At the scalar-relativistic MP2 level, an isolated pair of neutral Nb and Xe atoms (lowest electronic state found, head-on collision, by centre-of-mass energy) (remark: not checked against measurements) shows a turning-point distance for a collision energy of 1000 eV of 0.711 Å and a turning-point distance for a collision energy of 3000 eV of 0.508 Å.
According to scalar-relativistic r2SCAN, an isolated system of one neutral oxygen atom and one neutral magnesium atom (lowest state identified, atoms colliding head-on, vs. initial relative kinetic energy) (remark: not checked against measurements) has a turning-point distance for a collision energy of 1000 eV of 0.3028 Å and a turning-point distance for a collision energy of 3000 eV of 0.1723 Å.
At the scalar-relativistic ωB97M-V level, an isolated system of one neutral cobalt atom and one neutral niobium atom (lowest state identified, atoms colliding head-on, vs. initial relative kinetic energy) (remark: not checked against measurements) shows a turning-point distance for a collision energy of 1 eV of 1.647 Å, a turning-point distance for a collision energy of 3 eV of 1.544 Å, a turning-point distance for a collision energy of 10 eV of 1.393 Å, a turning-point distance for a collision energy of 30 eV of 1.218 Å, a turning-point distance for a collision energy of 100 eV of 0.997 Å and a turning-point distance for a collision energy of 300 eV of 0.796 Å.
According to scalar-relativistic r2SCAN, an isolated pair of neutral Br and Ta atoms (lowest electronic state found, head-on collision, by centre-of-mass energy) (remark: not checked against measurements; lacks spin-orbit coupling, which matters here) has a turning-point distance for a collision energy of 1 eV of 1.843 Å, a turning-point distance for a collision energy of 3 eV of 1.775 Å, a turning-point distance for a collision energy of 10 eV of 1.631 Å, a turning-point distance for a collision energy of 30 eV of 1.429 Å and a turning-point distance for a collision energy of 100 eV of 1.163 Å.
At the scalar-relativistic MP2 level, an isolated system of one neutral titanium atom and one neutral lanthanum atom (lowest state identified, atoms colliding head-on, vs. initial relative kinetic energy) (remark: not checked against measurements; less sure, as one determinant describes the pair poorly) shows a turning-point distance for a collision energy of 1 eV of 1.852 Å.
At the scalar-relativistic ωB97M-V level, an isolated pair of neutral Ti and Sb atoms (lowest electronic state found, head-on collision, by centre-of-mass energy) (remark: not checked against measurements) shows a turning-point distance for a collision energy of 1000 eV of 0.609 Å and a turning-point distance for a collision energy of 3000 eV of 0.4228 Å.
At the scalar-relativistic Hartree-Fock level, an isolated system of one neutral technetium atom and one neutral osmium atom (lowest state identified, atoms colliding head-on, vs. initial relative kinetic energy) (remark: not checked against measurements) shows a turning-point distance for a collision energy of 300 eV of 0.951 Å, a turning-point distance for a collision energy of 1000 eV of 0.723 Å and a turning-point distance for a collision energy of 3000 eV of 0.531 Å.
According to scalar-relativistic ωB97M-V, an isolated system of one neutral chromium atom and one neutral antimony atom (lowest state identified, atoms colliding head-on, vs. initial relative kinetic energy) (remark: not checked against measurements) has a turning-point distance for a collision energy of 1000 eV of 0.613 Å and a turning-point distance for a collision energy of 3000 eV of 0.433 Å.
At the scalar-relativistic LDA level, an isolated pair of neutral N and As atoms (lowest electronic state found, head-on collision, by centre-of-mass energy) (remark: not checked against measurements) shows a turning-point distance for a collision energy of 1000 eV of 0.3876 Å and a turning-point distance for a collision energy of 3000 eV of 0.2429 Å.
According to scalar-relativistic LDA, an isolated system of one neutral lithium atom and one neutral oxygen atom (lowest state identified, atoms colliding head-on, vs. initial relative kinetic energy) (remark: not checked against measurements) has a turning-point distance for a collision energy of 1 eV of 1.052 Å, a turning-point distance for a collision energy of 3 eV of 0.994 Å, a turning-point distance for a collision energy of 10 eV of 0.862 Å, a turning-point distance for a collision energy of 30 eV of 0.654 Å, a turning-point distance for a collision energy of 100 eV of 0.4279 Å and a turning-point distance for a collision energy of 300 eV of 0.2817 Å.
According to scalar-relativistic MP2, an isolated system of one neutral rubidium atom and one neutral xenon atom (lowest state identified, atoms colliding head-on, vs. initial relative kinetic energy) (remark: not checked against measurements) has a turning-point distance for a collision energy of 1000 eV of 0.702 Å and a turning-point distance for a collision energy of 3000 eV of 0.4926 Å.
At the scalar-relativistic MP2 level, an isolated system of one neutral thallium atom and one neutral lead atom (lowest state identified, atoms colliding head-on, vs. initial relative kinetic energy) (remark: not checked against measurements) shows a turning-point distance for a collision energy of 300 eV of 1.082 Å.
At the scalar-relativistic LDA level, an isolated system of one neutral scandium atom and one neutral technetium atom (lowest state identified, atoms colliding head-on, vs. initial relative kinetic energy) (remark: not checked against measurements) shows a turning-point distance for a collision energy of 1000 eV of 0.577 Å and a turning-point distance for a collision energy of 3000 eV of 0.3967 Å.
According to scalar-relativistic Hartree-Fock, an isolated pair of neutral K and Pd atoms (lowest electronic state found, head-on collision, by centre-of-mass energy) (remark: not checked against measurements) has a turning-point distance for a collision energy of 1000 eV of 0.581 Å and a turning-point distance for a collision energy of 3000 eV of 0.3957 Å.
At the scalar-relativistic r2SCAN level, an isolated pair of neutral Zn and Ga atoms (lowest electronic state found, head-on collision, by centre-of-mass energy) (remark: not checked against measurements) shows a turning-point distance for a collision energy of 1000 eV of 0.562 Å and a turning-point distance for a collision energy of 3000 eV of 0.3927 Å.
At the scalar-relativistic LDA level, an isolated system of one neutral bromine atom and one neutral cadmium atom (lowest state identified, atoms colliding head-on, vs. initial relative kinetic energy) (remark: not checked against measurements) shows a turning-point distance for a collision energy of 1 eV of 1.913 Å, a turning-point distance for a collision energy of 3 eV of 1.819 Å, a turning-point distance for a collision energy of 10 eV of 1.635 Å, a turning-point distance for a collision energy of 30 eV of 1.408 Å, a turning-point distance for a collision energy of 100 eV of 1.136 Å and a turning-point distance for a collision energy of 300 eV of 0.904 Å.